Computed values

Q: What does r2SCAN give for hexagonal lanthanum oxysulphide (space group P-3m1)?
A: The O-p weight at the VB edge is 17 %.

Task: estimate the r2SCAN result for Ba3Zr2Os2O12 (space group P63/mmc).
Answer: heat of formation -2.7 eV atom⁻¹

Task: estimate the spin-polarised G₀W₀@HSE06 result for Fe2 Li1 Ni1 O4 (space group P1) (start: HSE06).
Answer: separation between the conduction band edge and the lowest unoccupied d level in G₀W₀ starting from HSE06 0.00 eV

Task: estimate the r2SCAN result for Fe2RhPd (space group I4/mmm).
Answer: net magnetic moment μ 2.0 μ_B/atom

Task: estimate the r²SCAN+rVV10 result for Ca1 H2 Hf1 O4 (space group Fdd2).
Answer: mass per unit volume 5.67 g cm⁻³, decomposition energy ΔEd (compound minus competing phases) 11 meV/atom and cohesion energy 5.84 eV atom⁻¹

Task: estimate the r2SCAN result for Au2 Cu1 La1 Si1 (space group I4mm).
Answer: bulk modulus 111 GPa

Task: estimate the r²SCAN+U result for Be1 F3 Mn1 (space group Pm-3m).
Answer: V/N 10 Å³/atom

Task: estimate the r2SCAN result for Lu1 Ni1 (space group Cmcm).
Answer: mass per unit volume 10.54 g cm⁻³, decomposition energy ΔEd (compound minus competing phases) -47 meV/atom, cohesion energy 4.94 eV atom⁻¹ and Fermi-level density of states 0.63 per eV per atom

Q: What does r2SCAN give for Co6 Mg1 Si6 (space group P6/mmm)?
A: The heat of formation is -0.3 eV atom⁻¹.

Task: estimate the r2SCAN result for Cs2 H1 Nb1 O3 (space group I4mm).
Answer: calculated VBM–CBM gap 1.8 eV

Q: What does r2SCAN give for Nd1 Os3 Si3 Y1 (space group P4/nmm) (remark: 4f moments left out)?
A: The net magnetic moment μ is 0.0 μ_B/atom.

Q: What does r2SCAN give for Fe1 O4 Sr2 (space group I4/mmm) (remark: the magnetic order is undecided)?
A: The net magnetic moment μ is 0.5 μ_B/atom.

Task: estimate the r2SCAN result for Mn2 Ni1 O6 Y1 (space group Pc).
Answer: net magnetic moment μ 0.5 μ_B/atom

Task: estimate the HSE06 result for TlHgF3 (space group Pm-3m).
Answer: calculated VBM–CBM gap 3.2 eV

Task: estimate the r²SCAN+U result for lithium nickelate (space group I41/amd).
Answer: relative mass loss Δm/m0 for the first O2 release step 8.2 %

Q: What does r²SCAN+U+rVV10 give for Br6 Cr1 Ru1 (space group P-62m)?
A: The heat of formation is -0.7 eV atom⁻¹.